First-principles data

formula	space group	functional	remark	result
orthorhombic Ga5Ru6Mo	No. 71	r²SCAN	-	colour CIELAB (L*) 77; colour CIELAB (a*) 0.00; colour CIELAB (b*) -2; colour CIELAB (C*) 2
monoclinic Ru2La2Si2C	No. 12	r²SCAN	-	elastic constant (C44) 73.7 GPa; elastic constant (C55) 34.4 GPa; elastic constant (C66) 57.9 GPa; elastic constant (C15) 0.7 GPa; elastic constant (C25) 10.1 GPa; elastic constant (C35) -24.1 GPa
orthorhombic Sn3Ir2NiSc2La	No. 38	r²SCAN	-	permittivity at 633 nm (ε1) 5.2; permittivity at 633 nm (ε2) 20
orthorhombic CuPt2Y2	No. 71	r²SCAN	-	width of hyperbolic range 0.00 eV; mean interband ε2 from 800 to 2500 nm 32
cubic Al2YLa	No. 225	r²SCAN	metallic, and in good metals electrons carry most of the heat	bulk over shear modulus 1.59; longitudinal sound speed 4.80 km/s; transverse sound speed 2.81 km/s; mean sound speed 3.11 km/s; Debye temperature 315 K; minimum lattice thermal conductivity 0.67 W/(m K)
Ti4Mn3Ru	Pmmm	r²SCAN	-	resistivity times mean free path along worst axis 20.6 ×10⁻¹⁶ Ω m²; spin polarisation of current -27 %
triclinic C9H14O4S	No. 2	r2SCAN+rVV10	-	bulk over shear modulus 2.35; longitudinal sound speed 3.71 km/s; transverse sound speed 1.93 km/s; mean sound speed 2.16 km/s; Debye temperature 315 K; minimum lattice thermal conductivity 1.0 W/(m K)
Sr3Pt2Au2Ge4	Immm	r²SCAN	-	reflectance (450 nm) 41 %; reflectance (550 nm) 50 %; reflectance (633 nm) 47 %; reflectance (650 nm) 48 %
monoclinic Mn2CuO5	No. 15	r2SCAN+U	-	nearest neighbours (Cu–O) 1.79 Å; nearest neighbours (Mn–O) 1.80 Å
monoclinic Ho2CeCs2Se6	No. 12	HSE06	4f levels left out	theoretical least direct gap 2.10 eV
triclinic TiInF6	No. 2	r2SCAN+U	-	magnetisation 0.10 T
La3MgO	Pmmm	r2SCAN+rVV10	-	bulk modulus 46 GPa
orthorhombic BiMoTi	No. 63	r2SCAN+rVV10	-	resistivity times mean free path along worst axis 186 ×10⁻¹⁶ Ω m²; spin polarisation of current -18 %
triclinic C10H8N2S	No. 2	r2SCAN+rVV10	-	elastic constant (C11) 19.7 GPa; elastic constant (C12) 8.9 GPa; elastic constant (C13) 6.1 GPa; elastic constant (C22) 16.5 GPa; elastic constant (C23) 8.9 GPa; elastic constant (C33) 35.1 GPa
monoclinic Mo2AlBi3O12	No. 15	r²SCAN	-	electron density of states mass 8.6 m_e; effective density of conduction states at 300 K 6.3e+20 per cm³; distance to the next conduction band 0.00 eV; hole mass 2.6 m_e; hole density of states mass 4.7 m_e; effective density of valence states at 300 K 2.6e+20 per cm³
trigonal thallium aluminum molybdate (TlAlMo2O8)	No. 164	r²SCAN	-	bulk over shear modulus 1.61; longitudinal sound speed 4.24 km/s; transverse sound speed 2.47 km/s; mean sound speed 2.74 km/s; Debye temperature 321 K; minimum lattice thermal conductivity 0.79 W/(m K)
monoclinic NbAc2NaO6	No. 14	r²SCAN	-	theoretical band gap 4.05 eV
trigonal copper(I) phosphide (Cu3P)	No. 164	r²SCAN	-	unscreened plasma energy of free electrons 3.01 eV; least unscreened plasma energy over polarisations 2.53 eV; sunlight absorbed by an opaque piece 49 %; daylight through a 10 nm film 21 %; mean interband ε2 from 800 to 2500 nm 16
tetragonal TiRb3F7	No. 127	r²SCAN	-	field gradient Vzz (Ti) 0.85 ×10²¹ V/m²; field gradient's asymmetry (Ti) 0.66; quadrupole coupling size (Ti) 5.08 MHz; highest NQR line (Ti) 1.04 MHz
full-Heusler InHfRh2	-	r²SCAN	-	theoretical band gap 0.00 eV
rhombohedral RhNa2KBr6	No. 146	r2SCAN+rVV10	-	nearest neighbours (Rh–Br) 2.49 Å; nearest neighbours (Na–Br) 2.86 Å; nearest neighbours (K–Br) 3.11 Å
Ba2LaAl2As4	C2/m	r2SCAN+rVV10	-	states at the Fermi level per eV per atom of its element (Ba 5d) 0.75; states at the Fermi level per eV per atom of its element (La 5d) 0.93; states at the Fermi level per eV per atom of its element (La 4f) 0.075; states at the Fermi level per eV per atom of its element (Al 3p) 0.17; states at the Fermi level per eV per atom of its element (As 4s) 0.023; states at the Fermi level per eV per atom of its element (As 4p) 0.077
tetragonal FeUAs2	No. 129	r²SCAN	-	theoretical band gap with spin-orbit coupling 0.00 eV
La2RhIn8	P4/mmm	r²SCAN	-	formation energy -0.59 eV/atom
tetragonal manganese tetrafluoride (MnF4)	No. 136	r2SCAN+U+rVV10 shifted to the HSE06 gap	-	refractive index at long wavelengths 1.74; electronic permittivity 3.02; refractive index at 589 nm 1.78; birefringence at long wavelengths 0.140; birefringence at 589 nm 0.150; Abbe number 26
monoclinic C14H14O2S	No. 7	r2SCAN+rVV10 shifted to the HSE06 gap	-	refractive index at 589 nm (at 11° from a) 1.66; refractive index at 589 nm (along b) 1.85; refractive index at 589 nm (at 16° from c) 1.97
tetragonal CoMoTa2	No. 123	r²SCAN	metallic, and in good metals electrons carry most of the heat	bulk over shear modulus 2.77; longitudinal sound speed 4.90 km/s; transverse sound speed 2.42 km/s; mean sound speed 2.71 km/s; Debye temperature 323 K; minimum lattice thermal conductivity 0.87 W/(m K)
monoclinic C14H10Cl2Cu2N4	No. 14	r2SCAN+rVV10	-	elastic constant (C44) 24.7 GPa; elastic constant (C55) 4.1 GPa; elastic constant (C66) 5.4 GPa; elastic constant (C15) -0.7 GPa; elastic constant (C25) 0.7 GPa; elastic constant (C35) -6.0 GPa
LiRuCl2F4	P-421m	r2SCAN+rVV10 shifted to the HSE06 gap	-	refractive index at 589 nm (across c) 2.67; refractive index at 589 nm (along c) 2.43
tetragonal Rh5Zr4Mg	No. 123	r²SCAN	-	width of hyperbolic range 0.00 eV; mean interband ε2 from 800 to 2500 nm 33
monoclinic zinc chromate (ZnCrO4)	No. 12	r²SCAN	-	electron density of states mass 5.2 m_e; effective density of conduction states at 300 K 2.9e+20 per cm³; distance to the next conduction band 0.11 eV; hole mass 4.2 m_e; hole density of states mass 5.9 m_e; effective density of valence states at 300 K 3.6e+20 per cm³
tetragonal CoNbSi	No. 129	r²SCAN	-	nearest neighbours (Co–Si) 2.28 Å; nearest neighbours (Nb–Si) 2.64 Å